First-principles data

With r2SCAN, we obtain for CsOsBr6 (R-3m) (at 1 GPa) a largest spin moment on one atom of 2.071 μB. With PBEsol+SOC, we obtain for CmS$_{2}$ (P2$_{1}$/m) a largest spin moment on one atom of 6.348 μB and a largest orbital moment on one atom, in size of 0.090 μB. With WC+U, we obtain for Mg$_{4}$VO$_{5}$ (I4/m) (moments aligned in the same direction) a largest spin moment on one atom of 2.463 μB. With HSE06, we obtain for Nb$_{2}$MnSe$_{4}$ (C2/m) (alternating spin-up and spin-down (110) planes) a largest spin moment on one atom of 4.312 μB. Calculations on Ba$_{6}$Ni$_{5}$O$_{15}$ (R32) ((10-10) in-plane biaxial strain of +2%, no out-of-plane cell relaxation) with r2SCAN yield a largest spin moment on one atom of 1.623 μB, an energy relative to the unstrained cell of 8.311 meV/atom and a mean in-plane stress, positive in tension of 4.959 GPa. Calculations on RuNi$_{2}$Ga (P4/mmm) (keeping the FeNi$_{2}$Ga lattice) with r2SCAN (remark: doubtful) yield a largest spin moment on one atom of 0.915 μB. With HSE06, we obtain for Co$_{4}$NiVS$_{8}$ (R3m) (+2% (0001) biaxial strain) (remark: doubtful) a largest spin moment on one atom of 2.459 μB. Calculations on FeTeBr (R3m) with MGGAC (remark: not the ground state) yield a largest spin moment on one atom of 3.404 μB. With HSE06, we obtain for Ag$_{2}$Cu$_{2}$O$_{3}$ (I4$_{1}$/amd) (pressurized to 6 GPa) (remark: doubtful) a largest spin moment on one atom of 0.689 μB. Calculations on Ni2SSe (P-4m2) (on the lattice of Pt2SSe) with HSE06 (remark: doubtful) yield a largest spin moment on one atom of 0.006 μB. Calculations on LiFeSn$_{2}$O$_{6}$ (R3) (moments aligned in the same direction) with HSE06 yield a largest spin moment on one atom of 4.193 μB. With PBEsol, we obtain for Sr2MnN2O8 (C2/m) a largest spin moment on one atom of 3.907 μB. Calculations on CuSnF$_{6}$ (I4/m) with PBEsol yield a largest spin moment on one atom of 0.764 μB. Calculations on CrGaB$_{2}$O$_{6}$ (R-3) (moments aligned in the same direction) with PBEsol+SOC yield a largest spin moment on one atom of 2.802 μB and a largest orbital moment on one atom, in size of 0.031 μB. With HSE06, we obtain for strontium iron niobate (Sr$_{2}$FeNbO$_{6}$) (C2/m) (remark: not the ground state) a largest spin moment on one atom of 4.189 μB. With r2SCAN, we obtain for CaSc2FeO6 (R-3) a largest spin moment on one atom of 1.875 μB. With HSE06, we obtain for LuMoO$_{4}$ (I4$_{1}$/amd) a largest spin moment on one atom of 0.434 μB. Calculations on Cu$_{2}$SnO$_{4}$ (C2/m) with HSE06 yield a largest spin moment on one atom of 0.742 μB. Calculations on Gd$_{2}$MoO$_{6}$ (I-42m) with PBEsol+SOC yield a largest spin moment on one atom of 6.741 μB and a largest orbital moment on one atom, in size of 0.017 μB. Calculations on PrSCl (P4/nmm) (+2.4% [110]/[001] shear strain) with PBEsol+SOC yield a largest spin moment on one atom of 1.880 μB and a largest orbital moment on one atom, in size of 1.521 μB. With r²SCAN+rVV10+SOC, we obtain for C$_{5}$H$_{10}$N$_{2}$NiO$_{8}$ (P-1) (pressurized to 2 GPa) a largest spin moment on one atom of 1.694 μB and a largest orbital moment on one atom, in size of 0.079 μB. With HSE06, we obtain for FeGeO$_{2}$ (P4/nmm) (keeping the SnGeO$_{2}$ lattice) a largest spin moment on one atom of 3.670 μB. With MGGAC, we obtain for MgMnCl$_{4}$ (P2/m) a largest spin moment on one atom of 4.578 μB. Calculations on CrGaF$_{6}$ (R-3) with PBEsol+SOC yield a largest spin moment on one atom of 2.793 μB and a largest orbital moment on one atom, in size of 0.040 μB. Calculations on ZrVI$_{6}$ (P-31m) with HSE06+D3(BJ) yield a largest spin moment on one atom of 2.586 μB. With PBEsol, we obtain for Co$_{2}$PdSiO$_{4}$ (Fmm2) (+1.5% (001) biaxial strain) a largest spin moment on one atom of 2.267 μB, an energy relative to the unstrained cell of 1.799 meV/atom and a mean in-plane stress, positive in tension of 1.726 GPa. With optB86b-vdW+U+SOC, we obtain for C$_{10}$H$_{2}$CuF$_{12}$O$_{4}$ (P-1) (pressurized to 4 GPa) a largest spin moment on one atom of 0.653 μB and a largest orbital moment on one atom, in size of 0.035 μB. With LDA, we obtain for AgNaVF$_{6}$ (F-43m) a largest spin moment on one atom of 1.021 μB. Calculations on gadolinium niobate (GdNbO$_{4}$) (C2/c) (+2% (001) biaxial strain) with PBEsol yield a largest spin moment on one atom of 6.881 μB, an energy relative to the unstrained cell of 5.370 meV/atom and a mean in-plane stress, positive in tension of 3.163 GPa. With PBEsol, we obtain for MnPd5Bi (P4/mmm) (spins 120° spiral) a largest spin moment on one atom of 3.888 μB. Calculations on MnV$_{5}$B$_{8}$ (C2) ((100) in-plane biaxial strain of -1.5%, no out-of-plane cell relaxation) with PBEsol (remark: doubtful) yield a largest spin moment on one atom of 0.000 μB. With PBEsol, we obtain for Cr$_{4}$SnS$_{8}$ (F-43m) (↑↑↓↓ spin order) a largest spin moment on one atom of 2.588 μB, an energy relative to the parallel start of 15.82 meV per Cr atom and a density of states within about 0.4 eV of the Fermi level of 0.377 states/eV per atom.